First-principles data

An O atom (bonded to 1 Ga and 2 Zn at 1.80 to 1.97 Å) in non-crystalline InGaZnO₄ formed by cooling at 270 kelvin per picosecond (quenched sample no. 8, free of defects) was studied in r2SCAN with semicore states (remark: such values missed their lab check; a learned potential made the glass), where its nuclear quadrupole coupling constant C_Q of ¹⁷O equals 4.54 MHz.